Computed values

We ran r2SCAN+rVV10 on Y2FeS4 (P-1) and found that its magnetic moment is 0.00 Bohr magnetons per atom.
When AgCuRhTiO4 (C2/m) is calculated with r2SCAN+U (remark: the magnetic order is undecided), the magnetic moment is 0.05 Bohr magnetons per atom.
We ran DFT (r2SCAN) on Cu2PtRuO5 (P-1) and found that its magnetic moment is 0.01 Bohr magnetons per atom.
When Ti2O3 (I-42d) is calculated with r2SCAN+U, the magnetic moment is 0.40 Bohr magnetons per atom.